Calculated properties

Formula & Space group & Theory & Result \\
\hline
Co2MnV3(PO4)6 & P1 & r2SCAN+U & field gradient Vzz (Mn) -8.20 ×10²¹ V/m²; field gradient's asymmetry (Mn) 0.42; quadrupole coupling size (Mn) 65.5 MHz; highest NQR line (Mn) 19.0 MHz \\
SrYAuTeSe2 & Cmcm & r2SCAN+rVV10 & field gradient Vzz (Sr) -2.22 ×10²¹ V/m²; field gradient's asymmetry (Sr) 0.62; quadrupole coupling size (Sr) 16.3 MHz; highest NQR line (Sr) 2.64 MHz; field gradient Vzz (Y) 3.41 ×10²¹ V/m²; field gradient's asymmetry (Y) 0.09 \\
RhHf₆Se₂ & P6̄2m, #189 & r²SCAN & field gradient Vzz (Rh) 12.9 ×10²¹ V/m²; field gradient's asymmetry (Rh) 0.00; field gradient Vzz (Se) -6.50 ×10²¹ V/m²; field gradient's asymmetry (Se) 0.00 \\
BiFrF₆ & R3̄, #148 & r²SCAN & field gradient Vzz (F) 17.4 ×10²¹ V/m²; field gradient's asymmetry (F) 0.05 \\